{"compound": "RuZrSrBaO₆", "space_group": "Pmmm, orthorhombic", "method": "WC", "remark": "doubtful: it includes the strain energy of another functional's geometry", "Sr₂ZrRuO₆–Ba₂ZrRuO₆ mixing energy (P4/mmm endmembers as reference) [meV per atom]": 1.520}